PBEsol on r2SCAN geometries gives a Zr dopant on an Al site (ZrAl) in AlSc (Pm3̄m) (remark: not checked against measurements) a solution energy (against bulk Zr and bulk Al) of 0.72 eV.
PBEsol on r2SCAN geometries gives a Mo dopant on a Rh site (MoRh) in rhodium aluminide (RhAl) (Pm3̄m) (remark: not checked against measurements) a solution energy (against bulk Mo and bulk Rh) of 2.16 eV.
DD-PBE0 on r2SCAN geometries gives an Ag atom dissolved interstitially in amorphous SiOCN with 11% H content (defect charge +1, EF at mid-gap, mean over cells (lowest-energy site in each)) (remark: not checked against measurements; the glass is a bond-switching model) a solution energy (against a free Ag atom) of -0.82 eV.
DD-PBE0 on r2SCAN geometries gives interstitially incorporated Sn in amorphous Zr₂Al₂O₇ (in the 0 charge state, mean over the most stable site of each cell) (remark: not checked against measurements; a learned potential made the glass) a solution energy (against a free Sn atom) of 0.14 eV.
r2SCAN+rVV10 on rescaled r2SCAN geometries gives a C interstitial defect (Cᵢ) in osmium (Os) (P6₃/mmc) (preferred site, C with 6 Os nearest neighbors, CH₄ as C source and H₂ as by-product) (remark: the same calculation in r2SCAN missed its lab check on heats of solution) a solution energy (without zero-point energy) of 4.44 eV and a solution energy (with zero-point energy from r2SCAN) of 3.89 eV.
RPBE on rescaled r2SCAN geometries gives O bound to the Ni vacancy in nickel disilicide (NiSi₂) (Fm3̄m) (Ni vacancy creation plus O insertion beside 2 Si, chemical potentials set by O₂ gas and pure nickel) (remark: not checked against measurements) a solution energy (without zero-point energy) of 0.57 eV and a solution energy (with zero-point energy from r2SCAN) of 0.61 eV.
RPBE on r2SCAN geometries predicts that Sn on Ti's site in Ti2CN (I41/amd) (an ordered alloy) (remark: not checked against measurements) has a solution energy (against bulk Sn and bulk Ti) of 6.27 eV.
PBEsol on rescaled r2SCAN geometries predicts that an O interstitial defect (Oᵢ) in tantalum disilicide (TaSi₂) (P6₂22) (most stable configuration, O chemical potential from H₂O (reactant) and H₂ (product)) (remark: not checked against measurements) has a solution energy (without zero-point energy) of 2.54 eV and a solution energy (with zero-point energy from r2SCAN) of 2.33 eV.